Simulation summary

Bis(ethylcyclopentadienyl)ruthenium adsorbed on a full inhibitor layer of aniline (bound by aniline + OH* → C6H6N* + H2O; 4.6 per nm²) on monoclinic HfO2(-111) hydroxylated to 2.3 OH/nm² at terminal sites and 2.3 OH/nm² at bridging sites (A = 1.31 nm², P = 10 Pa) was studied in transition-state theory on r2SCAN+rVV10 (remark: not checked against measurements; with estimated vibrations), where its common logarithm of the fraction of sites occupied by the intact molecule at equilibrium at 250 °C, disregarding reactions equals -9.1.
The reaction C4H7O2* → C4H7O* + O* at a full inhibitor layer of butanoic acid (bound by nPrCOOH → C4H7O2* + ½ H2; 5.6 per nm²) on TiN (100), bare (cell footprint 1.78 nm²) was studied in transition-state theory on optB88-vdW//r2SCAN+rVV10 (remark: r2SCAN+rVV10 missed its lab check on layers' densities and losses; faster ways of decomposing weren't searched; the loss may only thin the layer; the product can fall back, so it assumes a further step that takes 1 s; the products may lie far above their lowest places; with estimated vibrations), where its log₁₀ of the net reaction rate per surface site (s⁻¹) at 150 °C, side reactions ignored equals -23.6, its log₁₀ of the net reaction rate per surface site (s⁻¹) at 250 °C, side reactions ignored equals -19.1, its log₁₀ of the net reaction rate per surface site (s⁻¹) at 350 °C, side reactions ignored equals -16.1 and its log₁₀ of the net reaction rate per surface site (s⁻¹) at 450 °C, side reactions ignored equals -13.9.